compound	symmetry	case	functional	remark	result	experiment
WMoN2	Pmma	-	r2SCAN meta-GGA	doubtful: the cells may differ in a second way, such as a distortion that only some of them made, so their differences needn't come from the stated change	average DOS within approximately ±0.4 eV of the Fermi level 0.435 states/eV per atom; energy per atom referenced to the Cm atomic arrangement 23.55 meV/atom	-
InGa3Se4	P3m1	-	GW (G₀W₀@PBE)	-	computed lowest direct bandgap 1.494 eV	-
Y2O2Te	I4/mmm, no. 139	-1% biaxial strain parallel to (001)	DFT (PBEsol)	-	strain perpendicular to the (001) plane 0.651 %	-
SrZrO3	Imma	-2.4% biaxial strain in the (001) plane, other dimensions held	HSE06@PBE	-	computed VBM–CBM gap 5.51 eV	-
TiSiO4	F-43m, no. 216	applied [110]–[001] shear of +2.4%	r2SCAN meta-GGA	doubtful	direction-averaged hole mass mh (harmonic mean) 1.671 m0	-
Cd3SeTe2	Imm2, no. 44	-0.75% biaxial strain parallel to (010)	WC	-	direction-averaged hole mass mh (harmonic mean) 0.139 m0; strain energy per atom 0.741 meV/atom; ⟨σ∥⟩ (tension positive) -0.487 GPa	-
K2NaCl3	I4/mmm, no. 139	-3% biaxial strain parallel to (001)	PET-MAD-S 1.6 (machine-learned potential)	-	atomic volume 26.8 A^3/atom	-
Ti3Ta3Al2C4	P-3m1, no. 164	-	PET-MAD-S 1.6 (machine-learned potential)	-	atomic volume 12.9 A^3/atom	-
TaAg3	Pm-3m, no. 221	[111] axis strained uniaxially by -3%	LAK	-	average DOS within approximately ±0.2 eV of the Fermi level 1.601 states/eV per atom	-
ScLuAl2O6	Pmma	-	SevenNet-0 (machine-learned potential)	without LO-TO splitting	highest-frequency Γ mode without LO–TO splitting 764 cm^-1	-
Na2Zn3Te4	P-43m, no. 215	-0.5% biaxial strain parallel to (111)	MACE-MPA-0 (machine-learned potential)	-	atomic volume 31.3 A^3/atom	-
NiCuAl3	P-3m1	-	DFT (PBE)	-	ΔHf -0.43 eV per atom	-
Ge9Si	I-4m2, no. 119	+2.4% biaxial strain parallel to (001)	GFN1-xTB (tight binding)	-	strain energy per atom 8.751 meV/atom; ⟨σ∥⟩ (tension positive) 2.341 GPa	-
Ba2BiTaO6	P2_1/c, no. 14	-	DFT (PBEsol)	-	average nearest-neighbor distance at the 6-coordinate Ba site 2.845 Å	-
Ga3Al2P4As	R3m, no. 160	-	DFT (PBE)	-	ΔHf -0.49 eV per atom	-
Co2Ni3Cu2	Cm, no. 8	[001] axis strained uniaxially by -1.6%	EAM (force field)	-	strain energy per atom 1.203 meV/atom; σ (uniaxial, tension positive) -2.117 GPa	-
Ta2O5	Pmm2, no. 25	+1.2% biaxial strain parallel to (001)	DFT (PBEsol)	-	maximum first-shell bond length around oxygen 2.114 Å; strain perpendicular to the (001) plane -0.716 %	-
Hf2RuNb2N5	R3m, no. 160	-	PET-OMat-S (machine-learned potential)	-	bulk modulus 258 GPa	-
NbWO4	I-4m2, no. 119	+2.4% (001) biaxial strain, out-of-plane dimension fixed	MS2	-	average DOS within approximately ±0.2 eV of the Fermi level 0.269 states/eV per atom	-
InGa7Se7S	P3m1	-1% uniaxial strain along [11-20]	PBE+D3(BJ)	-	unit cell dimension a 3.786 Å; length of lattice vector c 32.09 Å; crystal density 4.984 g/cm3; ⟨dNN⟩ 2.473 Å; shortest Se–neighbor distance in the first coordination shell 2.478 Å; maximum first-shell bond length around selenium 2.488 Å	-
GeSiO4	Cmmm, no. 65	3 GPa	DFT-LDA	-	direction-averaged hole mass mh (harmonic mean) 1.232 m0	-
ferroelectric LiNbO3	-	-	GW (G₀W₀@PBE)	-	computed VBM–CBM gap 5.02 eV	optical gap = 3.78 eV
Cs2AuAsCl6	P4/mmm, no. 123	-	PET-MAD-S 1.6 (machine-learned potential)	-	polycrystalline shear modulus in the Voigt-Reuss-Hill approximation 12.78 GPa; Young's modulus (Voigt–Reuss–Hill average) 33.14 GPa; elastic modulus C11 67.12 GPa; elastic modulus C12 26.06 GPa; elastic modulus C13 12.87 GPa; elastic modulus C33 30.23 GPa	-
B2 ScRu	-	12 GPa	DFT (PBE)	without LO-TO splitting	highest-frequency Γ mode without LO–TO splitting 236 cm^-1	-
Cs6AuCuO2	P-6m2, no. 187	-	DFT (PBEsol)	-	unit cell dimension a 7.735 Å; crystal density 5.016 g/cm3; ⟨dNN⟩ 2.981 Å; shortest Cs–neighbor distance in the first coordination shell 2.759 Å; maximum first-shell bond length around cesium 2.759 Å	-
FePtPdNi	Pmmm, no. 47	+1.2% biaxial strain parallel to (100)	DFT (PBEsol)	-	unit cell dimension a 3.561 Å; unit-cell parameter b 3.834 Å; length of lattice vector c 3.854 Å; crystal density 13.13 g/cm3; ⟨dNN⟩ 2.616 Å; shortest Pd–neighbor distance in the first coordination shell 2.616 Å	-
Ga5AlN6	R3, no. 146	-	PBE+D3(BJ)	doubtful: it includes the strain energy of another functional's geometry	ΔHf -0.65 eV per atom	-
ScAl3O6	Cm, no. 8	+2.4% biaxial strain parallel to (100)	vdW-DF-cx	-	direction-averaged hole mass mh (harmonic mean) 3.693 m0	-
Sr2SbCl	P3m1, no. 156	-	HSE06@PBE	-	computed lowest direct bandgap 1.811 eV	-
R8 Ge	R-3	-	r2SCAN meta-GGA	doubtful: it includes the strain energy of another functional's geometry	E − E_lonsdaleite 154.6 meV/atom	-
W2MoS5Se	-	sheet, +0.5% uniaxial strain along a shortest lattice vector	HSE06@PBE	-	computed VBM–CBM gap 2.26 eV	-
Ta2S5	Pbam, no. 55	-	PET-MAD-S 1.6 (machine-learned potential)	-	polycrystalline shear modulus in the Voigt-Reuss-Hill approximation 13.19 GPa; Young's modulus (Voigt–Reuss–Hill average) 32.22 GPa; energy relative to the C2/m phase 3.86 meV/atom; Voigt-Reuss-Hill Poisson ratio ν_VRH 0.222; polycrystalline longitudinal elastic wave velocity vl 2.815 km s⁻¹; polycrystalline shear wave velocity 1.684 km s⁻¹	-